{"compound": "tetragonal Ni21Pt5Ta5Te10", "space_group": "I4, #79", "method": "DFT-r2SCAN", "elongation of the equilibrium shape": 1, "flatness of the equilibrium shape": 9.26, "share of the equilibrium shape on its main form of face [%]": 82, "mean surface energy of the equilibrium shape [J/m²]": 0.32, "sphericity of the equilibrium shape": 0.47}
{"compound": "tetragonal CuIn5Rh4", "space_group": "P4/m, #83", "method": "r2SCAN+rVV10", "net magnetic moment [μB/atom]": 0.0}